At the DFT (r2SCAN) level, an O atom (bonded to 1 In, 1 Ga and 1 Zn; to 2 In, 1 Ga and 1 Zn without the defect; 2.93 Å from the defect) at an O vacancy holding one H (charge -1; as H on metal; the missing O was bonded to 2 In and 2 Zn; nearest metals In at 1.5 Å, In at 2.1 Å, Zn at 2.5 Å, Zn at 2.6 Å and Ga at 3.9 Å) in low-density a-InGaZnO4 model with ρ = 5.24 g·cm⁻³ (remark: not checked against measurements; a learned potential made the glass; metals trap two of the electrons, and in HSE06 such forms are almost never as stable as charge +1; without the cell's charged background, about 0.2 eV higher per unit of positive charge; with the core hole its sign may differ) shows a ΔEB(O 1s, initial state) with respect to the pristine-film O average of 0.64 eV and an O 1s binding energy shift in the initial-state approximation, relative to the same atom without the defect of -0.51 eV.